{"compound": "Al vacancy in the interfacial region of pseudomorphic Al0.25Ga0.75N on GaN(0001)", "system": "1.0 Å into Al0.25Ga0.75N from interface 2, the N-polarity (000-1) surface of GaN adjoining Al0.25Ga0.75N, 4 N first neighbours", "method": "r2SCAN", "remark": "one site in one model; one charge is only metastable; the defect moves or rebonds away from this site; the same calculation in HSE06 missed its lab check", "+4/+3 trap level above the GaN valence band edge [eV]": -0.48}
{"compound": "Ga vacancy near the SiO2/GaN(1-100) interface", "system": "6.3 Å deep in GaN, measured from interface 1, 4-fold coordinated by N", "method": "HSE06", "remark": "one site in one model; a metastable level; the defect moves or rebonds away from this site; a broken-symmetry spin state; this method missed its lab check", "+2/+1 trap level above the GaN valence band edge [eV]": 0.97, "CTL (+2/+1) depth below the GaN CBM [eV]": 2.24, "ε(+2/+1) − E_VBM, a-SiO2 [eV]": 1.86, "CTL (+2/+1) depth below the a-SiO2 CBM [eV]": 5.61}